DFT results

We ran PBEsol+D3 on Al2TeO6 (P-421m, #113) (remark: doubtful: it includes the strain energy of another functional's geometry) and found that its energy relative to the P42/mnm ordering is 199.7 meV per atom.

When magnesium tantalate (P-421m, #113) is calculated with r2SCAN (remark: doubtful: it includes the strain energy of another functional's geometry), the energy relative to the P42/mnm ordering is 21.48 meV per atom.

We ran PBEsol on magnesium niobate (Cmmm, #65) and found that its energy relative to the P42/mnm ordering is 35.83 meV per atom.

When magnesium antimonate (P-421m, #113) is calculated with r2SCAN, the energy relative to the P42/mnm ordering is 145.7 meV per atom.